[r²SCAN on HSE06 geometries] diamond cubic Si [Fd-3m], Al on Si's site next to a vacancy of Si, charge 0, spin 1/2, about C2h symmetry, nucleus: Si with 3 Si at 2.35 to 2.40 Å and 1 Al at 2.78 Å, 3.69 Å from the atom with the most spin, mean of 4 alike (remark: sensitive to the k-mesh; rough, as it's sensitive to the k-mesh; the isotropic part lacks core polarization): isotropic ²⁹Si hyperfine coupling a = -48.1 MHz, axial ²⁹Si hyperfine coupling b (A∥ = a + 2b) = -6.28 MHz